Calculated properties

formula & space group & system & method & remark & result & measured \\
\hline
SrIrO$_{3}$ & Cmcm, orthorhombic & v$_{O}^{0}$ (4-fold site), 30-atom supercell & DFT (PBE) & - & DOS within ~0.4 eV of E$_{F}$ 0.512 states/eV per atom & - \\
Ge4Si3C & P3m1 & (11-20) surface, 5.6 Å film & DFT (LDA) & doubtful: it includes the strain energy of another functional's geometry & surface energy per unit area 0.7 J/m2 & - \\
rock-salt ZrN & Fm-3m & (001) surface, 9.1 Å film & MACE-MPA-0 (machine-learned potential) & - & surface energy per unit area 1.4 J/m2 & - \\
InGaSSe & R3m, rhombohedral & 2D slab, 2L & PBE+D3(BJ) & doubtful & electron affinity χ 4.7 eV & - \\
InAl$_{4}$P$_{3}$As$_{2}$(010) surface & Cm, monoclinic & film 4.0 angstroms in thickness & PBE+D4 & - & electron affinity χ 3.8 eV & - \\
WMoP3As & Cm, no. 8 & Se substitutional on As (Se(As)), 25% Se & AM05 & - & DOS within ~0.4 eV of E$_{F}$ 0.393 states/eV per atom & - \\
vanadium(IV) oxide (VO$_{2}$) & Pnma, orthorhombic & - & DFT (PBE) & - & magnetic moment per atom 0.3 μB/atom & - \\
In$_{2}$GaP$_{3}$ & Imm2, orthorhombic & v$_{Ga}^{0}$, supercell size: 30 atoms, reference: pure elements & PET-OMat-S (machine-learned potential) & - & formation enthalpy 4.3 eV & - \\
In$_{3}$Al$_{6}$CN$_{8}$ & P1, triclinic & middle pair & DFT (PBEsol) & doubtful: the reference from which the result counts may be unsound & energy change ΔE on forming the pair from isolated defects -0.426 eV & - \\
gamma-tellurium(IV) oxide(010) surface & P2$_{1}$2$_{1}$2$_{1}$, orthorhombic & film 10.2 angstroms in thickness & DFT (PBE) & - & ionization energy 5.8 eV & - \\
Pt$_{3}$Al$_{7}$ & Im-3m, cubic & Ge$_{Al}$ (4-fold site), 7.14% Ge doping & DFT (LDA) & - & lattice parameter a 8.690 Å; average distance from the impurity site to the 4 nearest atoms 2.576 Å; relative change in mean atomic volume 0.305 % & - \\
w-boron nitride & - & - & HSE06@PBE & - & theoretical VBM–CBM gap 6.6 eV & BN (phase not stated): band gap 6.0 eV \\